Calculated properties

crystal; symmetry; case; method; calculated VBM–CBM gap [eV]
Y6SnGeC2; No. 225; -; WC; 0.00
Mg2Zn2STe3; No. 25; -; r²SCAN; 1.63
Cd2HgZnSe4; No. 8; -; LDA; 0.00
MgSc2SiO6; No. 146; -; evGW0@r²SCAN; 7.88
Pb5SnS4Se2; No. 164; -; SOGGA; 0.00
Mn2RhB2; No. 65; -; HSE12s; 0.00
HgIn4As4Se; No. 160; in the HgIn4As4S lattice; AM05; 0.00
TiAuIn; F-43m; -; HSE; 0.72
SnPbGe4; No. 44; applied [010]–[100] shear of +2.25%; r²SCAN; 0.00
SbTeCl; C2/m; -; HSE06+D3(BJ); 0.53
PbGe4C; No. 119; external pressure of 3 GPa; HISS; 0.00
CaBiBO4; No. 12; -; HSE; 4.78